Simulation summary

* ReTe2Cl12 (P-1), -2.4% uniaxial strain along [001]: rev-vdW-DF2 largest atomic spin magnetic moment 2.187 μ_B, E_strain 1.515 meV atom⁻¹, uniaxial stress (tension positive) -0.618 GPa
* BiBa2I (P4/mmm, #123): DFT-PBEsol softest optical mode frequency at q = 0 (negative if unstable) 31.10 cm-1
* TiBrI2 (Ama2, #40): vdW-DF-cx (remark: doubtful: the k-mesh, or the interpolation on it, may be too coarse) density of states within about 0.2 eV of the Fermi energy 1.183 states/eV per atom, near-EF spin polarization 83.38 %, largest atomic spin magnetic moment 0.457 μ_B
* Bi2MgLa (I4/mmm, #139): PBEsol+SOC theoretical band gap Eg 0.00 eV
* MgSr2BaSb2O (I4mm, #107): TASK me* 0.42 mₑ
* InAs7O12 (P1, #1): PBEsol+D3 (remark: doubtful) directional harmonic mean hole mass ⟨1/mh*⟩⁻¹ 2.587 mₑ
* Zr3TaPt4Pd8 (I4/mmm): PET-OMat-S (machine-learned potential) Hill shear modulus 80.88 GPa, E_VRH 212.4 GPa, stiffness matrix element C11 276.4 GPa, stiffness matrix element C12 155.6 GPa, stiffness matrix element C13 145.1 GPa, stiffness matrix element C33 262.1 GPa
* Re2Ta2STe7 (P3m1, #156): DFT-HSE06 (remark: doubtful: it includes the strain energy of another functional's geometry) ΔHf -0.25 eV per atom
* zinc indate (ZnIn2O4) (Cmcm, #63): DFT-r2SCAN optical absorption threshold at 10 per micron 3.192 eV, reflectance R at λ = 589 nm 15.79 %, n(589 nm) 2.312, optical constant k at λ = 589 nm 0.108, n(193 nm) 2.278, optical constant k at λ = 193 nm 0.822
* RhLiRb2F6 (Fm-3m, #225): DFT-r2SCAN V/N 13.8 Å^3/atom
* TlCaNaSi (F-43m, #216): PET-OMat-S (machine-learned potential) softest optical mode frequency at q = 0 (negative if unstable) 33.42 cm-1
* U2N3I3 (Pm, #6): rVV10 magnetic moment per atom 0.03 μ_B/atom
* Co12Mo2WAl (P-6m2, #187): DFT-PBEsol density of states within about 0.4 eV of the Fermi energy 1.122 states/eV per atom
* CuRuCo5 (I4mm, #107): SevenNet-0 (machine-learned potential) Hill shear modulus 47.70 GPa, E_VRH 130.3 GPa, stiffness matrix element C11 259.4 GPa, stiffness matrix element C12 98.32 GPa, stiffness matrix element C13 137.2 GPa, stiffness matrix element C33 192.0 GPa
* NbHfO4 (Pc, #7): SevenNet-0 (machine-learned potential) softest optical mode frequency at q = 0 (negative if unstable) 74.22 cm-1
* Cu4NiCo5 (P3m1, #156): DFT-PBEsol ΔHf 0.08 eV per atom
* SbNiO3 (Pnma, #62): DFT-PBEsol (remark: not the ground state) theoretical band gap Eg 0.00 eV
* AgV7 (Im-3m, #229): r2SCAN+SOC density of states within about 0.2 eV of the Fermi energy 1.274 states/eV per atom
* magnesium dicarbide (MgC2) (P42/mnm, #136), ε_biax = -1.5% in the (100) plane: rSCAN theoretical Eg^dir 3.141 eV
* In5AlN4P2 (R3): DFT-PBEsol ΔHf -0.08 eV per atom
* WTa4 (I4/m, #87): DFT-HSE06 V/N 17.6 Å^3/atom
* KCoBa2N (P4/mmm, #123): DFT-r2SCAN ΔHf 0.18 eV per atom
* Zn4Cd2Se3Te3 (P3m1, #156): DFT-PBEsol softest optical mode frequency at q = 0 (negative if unstable) 22.52 cm-1
* Y4Co2InGa3 (Cm), +3% uniaxial strain along [010]: DFT-r2SCAN (remark: doubtful) a-axis length 10.70 Å, cell length b 4.110 Å, unit-cell parameter c 10.58 Å, shortest center-to-vertex distance in the Co coordination polyhedron 2.413 Å, d_max from Co to its first coordination shell 3.154 Å
* Co2IrSc (P4/mmm, #123): v2-sregTM (remark: doubtful: a missing or small moment may come from starting with too little spin, or none) density of states within about 0.2 eV of the Fermi energy 1.285 states/eV per atom, Fermi velocity averaged over the Fermi surface 2.881 10⁵ m/s
* Cd3HgSSe3 (Pm): M06-HF theoretical band gap Eg 6.02 eV
* MnMgSi (P4/nmm, #129), uniaxially strained by +1.2% along [001]: rVV10 magnetic moment per atom 0.58 μ_B/atom
* AuCuFe2O4 (P-6m2), +2.4% biaxial strain in the (0001) plane: SCAN+rVV10 magnetic moment per atom 1.24 μ_B/atom
* Al2Ca2Te5 (P-3m1, #164), ε_biax = -0.8% in the (0001) plane: MS-PBEl theoretical Eg^dir 0.859 eV
* IrZr2Si2 (Immm, #71): DFT-PBEsol V/N 16.4 Å^3/atom
* dinickel nitride (Ni2N) (P42/mnm, #136): OFR2 density of states within about 0.2 eV of the Fermi energy 1.079 states/eV per atom
* magnesium selenide (MgSe) (I-43m, #217): GW (G0W0@HSE06) theoretical band gap Eg 4.85 eV; vs experimental value: MgSe (zincblende, F-43m): band gap = 4.0 eV